DFT results

W2MoO9 (Cmmm), -4.5% biaxial strain in the (001) plane by PET-OMat-S (machine-learned potential) -> strain energy 91.71 meV atom⁻¹, average in-plane stress (σ_xx + σ_yy)/2 (tensile > 0) -22.93 GPa
rutile-type silica, -3.6% uniaxial strain along [110], other dimensions held by non-SCC DFTB (tight binding) -> strain energy 24.13 meV atom⁻¹, uniaxial tensile stress (negative in compression) -30.39 GPa